Simulation summary

r²SCAN run on Li₂Ba₂SbBi (#187), +4.5% shear strain between [0001] and [11-20] finished: directionally averaged hole effective mass (harmonic mean) = 0.239 m₀, ΔE vs. the undeformed cell = 5.455 meV atom⁻¹, τ = 1.162 GPa